DFT results

* Sc3Si5 [P-62m]: r²SCAN relative spread of the superconducting gap over the Fermi surface (r2SCAN, with any SOC correction) 55 %, defect-free London length λL calculated with r2SCAN, including the spin-orbit correction if any 70 nm, coherence length ξ of the defect-free superconductor from r2SCAN, with any correction for spin-orbit interaction 189 nm, electron–phonon coupling constant times mean square phonon energy (r2SCAN, including any spin–orbit correction) 398 meV², logarithmic moment ω_log of the Eliashberg spectral function at the r2SCAN level, after any spin-orbit correction 23.9 meV
* Ba2CuO2Cl [R-3m]: HSE ε∞ 3.23, min ω_opt(Γ) 44 cm^-1, highest Γ-point phonon frequency including LO–TO splitting 675 cm^-1
* Ba3Sn5(111) slab [Cmcm]: r²SCAN work function Φ 2.39 eV
* CsAgZrTe3 [Cmc21]: r2SCAN+rVV10 bulk elastic modulus 24 GPa